Calculated properties

Formula	Space group	Case	Theory	Remark	Result
α-cristobalite SiO$_2$(101) surface with 4.9 single silanol groups per nm²	-	gain peak (mostly the antisymmetric deformation of CH3 bonded to Si; the lower in wavenumber of 2 such) in the infrared difference spectrum (after less before, reacting groups only, field normal to the surface, 20 cm-1 line width) of the step O-H* + SiMe3(NMe2) → O-SiMe3* + HNMe2, 1.6 nm² per periodic cell	r2SCAN+rVV10	such values missed their lab check in r2SCAN+rVV10; the product may have lower forms	harmonic frequency 1445 cm-1
zinc-blende aluminium arsenide	-	substitutional Si impurity at the Al site complexed with a substitutional Te impurity at the As site ($\mathrm{Si_{Al}}$–$\mathrm{Te_{As}}$), charge 0, C3v symmetry, local vibrational mode: the 2nd highest of 3, mostly of atoms other than the defect's Si, 2-fold degenerate, in a phonon gap	r2SCAN	its lab check passed, but had no case like this	harmonic vibrational frequency 304 cm-1; ω$_{harm}$ (64-site cell, 1 k-point) 300 cm-1; harmonic LVM frequency ω with ³⁰Si instead of ²⁸Si as the defect Si atom 304 cm-1
clean Ru(0001) surface	-	band of the skeletal bend at C bonded to O and W (mixed with the skeletal bend at C bonded to O, two Ru and W; skeletal bend at W bonded to five C and four Ru; the lower in wavenumber of 2 such; 2 modes per cell) at the reacting site before the step W(CO)5* → W(CO)4* + CO* (earlier: W(CO)6 dissociates at its bond to CO), 1.0 nm² per periodic cell	rev-vdW-DF2	such values missed their lab check in r2SCAN+rVV10	intensity-weighted ⟨ν̃_harm⟩ 357 cm-1
β-Si$_3$N$_4$(10$\bar{1}$0) with 4.5 NH$_2$/nm² and 4.5 NH/nm²	-	band of the wag of NH2 bonded to Si (the higher in wavenumber of 2 such; one mode per cell) at the reacting site after the step N-H* + HfCl4 → N-HfCl3* + HCl, 1.3 nm² per periodic cell	r2SCAN+rVV10	such values missed their lab check in r2SCAN+rVV10; the product may have lower forms	harmonic frequency 767 cm-1
amorphous InGaZnO$_4$ slab bearing 6.9 OH per square nanometer of surface	-	band of the Mo-O stretch of O bonded to Ga and Mo (mixed with the Ga-O stretch of O bonded to Ga and Mo; one mode per cell) at the reacting site after the step O-H* + MoO2Cl2 → O-MoO2Cl* + HCl, 1.2 nm² per periodic cell	r2SCAN+rVV10	such values missed their lab check in r2SCAN+rVV10; one small patch, and a learned potential made the glass; the product may have lower forms	harmonic frequency 842 cm-1
diamond cubic elemental silicon	Fd$\bar{3}$m, cubic	substitutional S dopant complexed with an interstitial N atom ($\mathrm{S_{Si}}$–$\mathrm{N_{i}}$), charge 0, Cs symmetry, local vibrational mode: the 2nd highest of 3	PBEsol at r2SCAN's lattice	may depend on the cell's size and k-points	harmonic vibrational frequency 666 cm-1
clean Ir(111) surface	-	band of the C-H stretch of CH2 bonded to C and Ir (the lower in wavenumber of 2 such; one mode per cell) at the reacting site after the step ZnEt* → Zn* + Et* (earlier: ZnEt2 dissociates at its bond to Et), 1.0 nm² per periodic cell	rev-vdW-DF2	such values missed their lab check in r2SCAN+rVV10; the product may have lower forms	harmonic frequency 2856 cm-1
hydroxylated (111) facet of bixbyite-structured Y$_2$O$_3$ with 3.1 bridged OH groups/nm²	-	band of the O-H stretch of OH bonded to three Y (one mode per cell) at the reacting site after the step O-H* + MoO2Cl2 → O-MoO2Cl* + HCl, 1.9 nm² per periodic cell	rev-vdW-DF2	such values missed their lab check in r2SCAN+rVV10; the product may have lower forms	harmonic frequency 3694 cm-1
clean Mo(110) surface	-	band of the C-H stretch of CH3 bonded to Mo and Si (the higher in wavenumber of 2 such; 2 modes per cell) at the reacting site after the step SiMe3(NMe2) → SiMe3* + NMe2*, 1.1 nm² per periodic cell	r2SCAN+rVV10	such values missed their lab check in r2SCAN+rVV10; the product may have lower forms	intensity-weighted ⟨ν̃_harm⟩ 3022 cm-1; fundamental frequency in the Morse oscillator model 2891 cm-1; ω$_{harm}$ (D in place of H) 2193 cm-1
bare monoclinic HfO2(-111)	-	band of the Si-O stretch of O bonded to two Hf and Si (mixed with the skeletal bend at Si bonded to three C and O; one mode per cell) at the reacting site after the step SiMe3Cl → SiMe3* + Cl*, 1.3 nm² cell	r2SCAN+rVV10	such values missed their lab check in r2SCAN+rVV10; the product may have lower forms	harmonic frequency 880 cm-1; ω$_{harm}$ (D in place of H) 865 cm-1
H–Ge(111) (one Ge–H bond per surface Ge)	-	band of the umbrella of CH3 bonded to N (mixed with the antisymmetric deformation of CH3 bonded to N; 6 modes per cell) at the reacting site after the step Ge-H* + Hf(NMe2)4 → Ge-Hf(NMe2)3* + HNMe2, 1.2 nm² per periodic cell	rev-vdW-DF2	the product may have lower forms	intensity-weighted ⟨ν̃_harm⟩ 1406 cm-1
bixbyite In2O3	Ia-3	Mo on In's site next to interstitial O, charge 0, C1 symmetry, local vibrational mode: the 6th highest of 6, mostly of atoms other than the defect's O, in a phonon gap	r2SCAN	its lab check passed, but had no case like this	harmonic vibrational frequency 275 cm-1
hydroxylated α-Al2O3(0001), with 15.3 bridging OH per nm²	-	band of the C-H stretch of CH bonded to two C (5 modes per cell) at the reacting site after the step O-H* + SiPh(OMe)3 → O-SiPh(OMe)2* + MeOH, 1.4 nm² cell	rev-vdW-DF2	such values missed their lab check in r2SCAN+rVV10; the product may have lower forms	intensity-weighted ⟨ν̃_harm⟩ 3080 cm-1
zinc-blende GaAs	F-43m	Ga on As's site next to N on As's site, charge 0, Cs symmetry, local vibrational mode: the 2nd highest of 3	r2SCAN	the ground state's spin is unsure; a nearby empty level may soften the modes too much; another spin is lower in r2SCAN	harmonic vibrational frequency 452 cm-1; ω$_{harm}$ (64-site cell, 1 k-point) 439 cm-1; harmonic LVM frequency (defect nitrogen as ¹⁵N instead of ¹⁴N) 438 cm-1
Si$_{0.5}$Ge$_{0.5}$(100), with OH on each dimer's Si and H on its Ge, on alternate sides of the row	-	band of the bend of OH bonded to Si (mixed with the Si-O stretch of OH bonded to Si; motion of the slab's own bonds; one mode per cell) at the reacting site before the step O-H* + MoO2Cl2 → O-MoO2Cl* + HCl, 1.2 nm² per periodic cell	rev-vdW-DF2	one random arrangement of the alloy	harmonic frequency 858 cm-1
2H-tungsten disulphide	-	substitutional Nb impurity at the W site complexed with an interstitial H atom ($\mathrm{Nb_{W}}$–$\mathrm{H_{i}}$), 2H polytype, at the measured lattice, charge 0, C2v symmetry, local vibrational mode: the 4th highest of 5, mostly of atoms other than the defect's H, in a phonon gap	r2SCAN	its lab check passed, but had no case like this	harmonic vibrational frequency 228 cm-1